First-principles data

Crystal; Symmetry; Case; Functional; Surface energy [J/m²]
Ga4 Sb2 Sn1 Te1; I-4, #82; (100) surface; r²SCAN+rVV10; 0.8
Hf6 Ir1 N4; Cmcm, #63; (013) surface; r2SCAN meta-GGA; 2.1
baryte (BaSO4); -; (001) surface; r2SCAN meta-GGA; 0.4
Ga7 La3 Pt4; C2/m, #12; (001) surface; r²SCAN+rVV10; 1.2